1. PdPbF6 (#148): DFT-HSE06 (remark: doubtful: it relaxed to a cell whose proportions differ from the given one's by over 8%) calculated smallest direct gap 3.533 eV
2. 4H-zinc monosulfide (#186), under uniaxial strain of -1% in the [0001] direction: DFT-PBEsol calculated smallest direct gap 2.158 eV [measured: unstrained ZnS (4H, P63mc): band gap = 3.85 eV]
3. SrSnSeO6 (#149), at the lattice parameters of SrSnTeO6: PBE0-1/3 calculated smallest direct gap 5.497 eV
4. Na4AuIBrCl (#10), under uniaxial strain of +0.8% in the [001] direction: DFT-r2SCAN calculated smallest direct gap 2.772 eV
5. CuInO2 (Pna21): optB88-vdW calculated smallest direct gap 0.256 eV
6. SbAlSe3 (#160): rVV10 calculated smallest direct gap 0.567 eV
7. GaAl2As2Sb (#119): DD-r²SCANH calculated smallest direct gap 1.753 eV
8. delafossite YCuO2 (#166), under uniaxial strain of -2% in the [11-20] direction: HISS calculated smallest direct gap 4.622 eV
9. K3Ag3P2 (#166): DFT-HSE06 calculated smallest direct gap 1.813 eV, hole mass (harmonic mean over directions) 0.643 m_e
10. Na2GeSeTe (#11): SCAN+rVV10 calculated smallest direct gap 1.274 eV
11. InAl6P7 (Imm2), on the lattice of InGa6P7: DFT-HSE06 calculated smallest direct gap 2.019 eV
12. PdSeO3 (P21/m): DFT (LDA) calculated smallest direct gap 1.298 eV